According to DFT (r2SCAN), Rb3Cu8Se6 in C2/m, No. 12 has a bare intraband plasma frequency ħω_p of 1.52 eV, a minimum Drude plasma frequency over polarization directions of 0.43 eV, a lowest plasmon energy of 12.73 eV, a fraction of incident sunlight absorbed by an opaque specimen of 76 %, a T_lum (film thickness 10 nm) of 63 % and a bandwidth of hyperbolic dispersion of 0.39 eV.
At the DFT (r2SCAN) level, Mg4Pt2GeSi in P-6m2, No. 187 shows a bare intraband plasma frequency ħω_p of 4.30 eV, a minimum Drude plasma frequency over polarization directions of 2.13 eV, a lowest plasmon energy of 15.90 eV, a fraction of incident sunlight absorbed by an opaque specimen of 51 %, a T_lum (film thickness 10 nm) of 25 % and a bandwidth of hyperbolic dispersion of 0.15 eV.
According to DFT (r2SCAN), Hf3NbRh2 in P4/mmm, No. 123 has a bare intraband plasma frequency ħω_p of 4.68 eV, a minimum Drude plasma frequency over polarization directions of 2.52 eV, a lowest plasmon energy of 12.90 eV, a −ε′/ε″ (633 nm) of 0.44, a fraction of incident sunlight absorbed by an opaque specimen of 37 % and a T_lum (film thickness 10 nm) of 30 %.
According to DFT (r2SCAN), TaNbC in C2/m, No. 12 has a bare intraband plasma frequency ħω_p of 3.41 eV, a minimum Drude plasma frequency over polarization directions of 3.27 eV, a lowest plasmon energy of 22.17 eV, a fraction of incident sunlight absorbed by an opaque specimen of 46 %, a T_lum (film thickness 10 nm) of 22 % and a bandwidth of hyperbolic dispersion of 0.00 eV.
According to DFT (r2SCAN), Fe2NiIr in Cmmm, No. 65 has a bare intraband plasma frequency ħω_p of 3.73 eV, a minimum Drude plasma frequency over polarization directions of 2.78 eV, a lowest plasmon energy of 22.66 eV, a −ε′/ε″ (633 nm) of 0.00, a fraction of incident sunlight absorbed by an opaque specimen of 35 % and a T_lum (film thickness 10 nm) of 11 %.
At the DFT (r2SCAN) level, LaAl4 in Imma shows a bare intraband plasma frequency ħω_p of 4.03 eV, a minimum Drude plasma frequency over polarization directions of 3.06 eV, a lowest plasmon energy of 13.80 eV, a −ε′/ε″ (633 nm) of 0.30, a fraction of incident sunlight absorbed by an opaque specimen of 31 % and a T_lum (film thickness 10 nm) of 12 %.
According to DFT (r2SCAN), Hf2Rh2In in P4/mbm, No. 127 has a bare intraband plasma frequency ħω_p of 3.97 eV, a minimum Drude plasma frequency over polarization directions of 3.82 eV, a lowest plasmon energy of 13.56 eV, a fraction of incident sunlight absorbed by an opaque specimen of 42 %, a T_lum (film thickness 10 nm) of 27 % and a bandwidth of hyperbolic dispersion of 0.00 eV.
At the DFT (r2SCAN) level, Y3Al2Ge4 in C2/m shows a bare intraband plasma frequency ħω_p of 2.79 eV, a minimum Drude plasma frequency over polarization directions of 2.17 eV, a lowest plasmon energy of 15.23 eV, a fraction of incident sunlight absorbed by an opaque specimen of 51 %, a T_lum (film thickness 10 nm) of 21 % and a bandwidth of hyperbolic dispersion of 0.00 eV.
According to DFT (r2SCAN), Ca2MgGe2 in P4/mbm has a bare intraband plasma frequency ħω_p of 2.94 eV, a minimum Drude plasma frequency over polarization directions of 2.85 eV, a lowest plasmon energy of 13.22 eV, a fraction of incident sunlight absorbed by an opaque specimen of 56 %, a T_lum (film thickness 10 nm) of 38 % and a bandwidth of hyperbolic dispersion of 0.00 eV.
At the DFT (r2SCAN) level, YCu2P2 in P-3m1, No. 164 shows a bare intraband plasma frequency ħω_p of 4.78 eV, a minimum Drude plasma frequency over polarization directions of 4.62 eV, a lowest plasmon energy of 17.42 eV, a fraction of incident sunlight absorbed by an opaque specimen of 54 %, a T_lum (film thickness 10 nm) of 50 % and a bandwidth of hyperbolic dispersion of 0.00 eV.
At the DFT (r2SCAN) level, Ti3GeC in Cmcm, No. 63 shows a bare intraband plasma frequency ħω_p of 3.80 eV, a minimum Drude plasma frequency over polarization directions of 2.71 eV, a lowest plasmon energy of 19.78 eV, a fraction of incident sunlight absorbed by an opaque specimen of 49 %, a T_lum (film thickness 10 nm) of 27 % and a bandwidth of hyperbolic dispersion of 0.00 eV.
According to DFT (r2SCAN), PrPdSn in Pnma has a bare intraband plasma frequency ħω_p of 3.22 eV, a minimum Drude plasma frequency over polarization directions of 2.88 eV, a lowest plasmon energy of 12.99 eV, a fraction of incident sunlight absorbed by an opaque specimen of 50 %, a T_lum (film thickness 10 nm) of 35 % and a bandwidth of hyperbolic dispersion of 0.00 eV.